bikitaite (LiAlSi2O6·H2O) (P1, No. 1); r2SCAN (remark: signs depend on the cell's orientation); r52: 0.21 pm/V; r33: -0.16 pm/V; r42: 0.14 pm/V; r61: -0.12 pm/V; r62: -0.12 pm/V; r21: -0.09 pm/V
Ca2InGaO5 (Cmc21, No. 36); r2SCAN (remark: signs depend on the cell's orientation); r23: 1.72 pm/V; r42: 1.71 pm/V; r51: -0.52 pm/V; r13: -0.43 pm/V; r33: -0.43 pm/V